DFT results

At the r2SCAN meta-GGA level, the (100) surface of SrPdIn in Pnma (ending in Sr over In) shows a specific surface energy of 0.9 J m-2.
According to r²SCAN+rVV10, a (111̄)-oriented surface of Cs₂GeSe₄ in C2/m (Cs termination above Se) has a specific surface energy of 0.2 J m-2.
At the r2SCAN meta-GGA level, a (100)-oriented surface of SrCuSeF in P4/nmm (SrCuSeF termination above SrCuSeF) shows a specific surface energy of 0.7 J m-2.
According to r2SCAN meta-GGA, a (0001)-oriented surface of LiSrP in P6₃/mmc (half a plane of LiP termination above Sr) has a specific surface energy of 1.0 J m-2.
At the r2SCAN meta-GGA level, a (101̄0)-oriented surface of TiTaGeC in P6₃mc (Ge (out of TiTaGe) termination above TiTa (out of TiTaGe) and 2 C) shows a specific surface energy of 1.8 J m-2.
According to r2SCAN meta-GGA, a (112̄0)-oriented surface of Ho₃CuSiS₇ in P6₃ (Ho termination above HoS) has a specific surface energy of 0.9 J m-2.
According to r²SCAN+U, a (011̄2)-oriented surface of BaNi₂(AsO₄)₂ in R3̄ (O termination above Ni) has a specific surface energy of 0.7 J m-2.
At the r²SCAN+rVV10 level, the (001) surface of Sn5Se4 in P21/c (ending in Sn over Se) shows a specific surface energy of 0.5 J m-2.
At the r2SCAN meta-GGA level, a (100)-oriented surface of wurtzite-derived Mg₂SbN₃ (Mg termination above N) shows a specific surface energy of 1.4 J m-2.
According to r2SCAN meta-GGA, the (10-14) surface of AgTi2(PO4)3 in R-3c (ending in O over TiO) has a specific surface energy of 0.8 J m-2.
At the r2SCAN meta-GGA level, the (100) surface of Zr2Si in I4/mcm (ending in half a plane of Si over Zr) shows a specific surface energy of 2.5 J m-2.
According to r2SCAN meta-GGA, a (0001)-oriented surface of PuNi3-type YIr₃ (half a plane of Ir termination above Y) has a specific surface energy of 2.2 J m-2.